When monoclinic K2TeBr4I2 (C2/m) is calculated with v2-sregTM, the electron effective mass is 0.61 electron masses.
When CdAlBiTe (R3m) is calculated with r2SCAN meta-GGA, the electron effective mass is 0.03 electron masses.
When monoclinic ordered PbSe0.2Te0.8 (C2/m) is calculated with DFT-LDA (remark: doubtful), the electron effective mass is 0.12 electron masses.
We ran LDA+U on hexagonal GdHBr2 (P6_3/mmc) and found that its electron effective mass is 0.91 electron masses.
We ran r2SCAN meta-GGA on monoclinic In2Ga2PSbAs2 (Pm) (remark: doubtful: the gap is so narrow that the bands may be inverted) and found that its electron effective mass is 0.03 electron masses.
When trigonal Be4Zn2S3Se3 (P3m1) is calculated with HSE06 hybrid DFT, the electron effective mass is 0.43 electron masses.
We ran HISS on monoclinic CsLiMgS2 (C2/m) and found that its electron effective mass is 0.37 electron masses.
We ran r2SCAN+D3(BJ) on trigonal RbInSbH (P3m1) and found that its electron effective mass is 0.09 electron masses.
When BaHfV2O8 (P-3m1) is calculated with DFT-LDA, the electron effective mass is 1.06 electron masses.
We ran HSE06 hybrid DFT on BaSrCaTeO6 (Cm) and found that its electron effective mass is 0.45 electron masses.
We ran DFT (PBEsol) on rhombohedral Ti2Ni2GeSi (R3m) and found that its electron effective mass is 0.89 electron masses.
When monoclinic Ac4N2S3 (C2/m) is calculated with AM05, the electron effective mass is 0.93 electron masses.
When cubic Ba2AlTaO6 (Fm-3m) is calculated with rSCAN, the electron effective mass is 0.92 electron masses.
We ran r2SCAN+D3(BJ)-ATM on Sr2Y3ScO8 (Pmn21) and found that its electron effective mass is 0.82 electron masses.
When monoclinic CsRbAu2Cl2F4 (Cm) is calculated with r2SCAN meta-GGA (remark: doubtful), the electron effective mass is 5.70 electron masses.
We ran MS2 on cubic LiScPtSn (F-43m) and found that its electron effective mass is 1.48 electron masses.
We ran EV93 on monoclinic ordered Al0.25Ga0.75Se (C2) and found that its electron effective mass is 0.27 electron masses.
When orthorhombic In2Ga3P3Te2Se (Pmm2) is calculated with SCAN (remark: doubtful), the electron effective mass is 0.11 electron masses.
When trigonal BeCd3SeTe3 (P3m1) is calculated with DFT (PBEsol), the electron effective mass is 0.09 electron masses.
We ran HSE06 hybrid DFT on orthorhombic K2PdS2 (Cmc2_1) and found that its electron effective mass is 0.74 electron masses.
We ran r2SCAN meta-GGA on KRbH2F4 (I422) and found that its electron effective mass is 0.55 electron masses.
When tetragonal LiZn2GaS4 (I-42m) is calculated with r2SCAN+D4, the electron effective mass is 0.25 electron masses.
When tetragonal Cs2SnCl4IBr (I4mm) is calculated with PBEsol+D3(BJ)-ATM, the electron effective mass is 0.35 electron masses.
When Y2ZnTiO6 (R-3) is calculated with r2SCAN+D3(BJ)-ATM (remark: doubtful), the electron effective mass is 2.83 electron masses.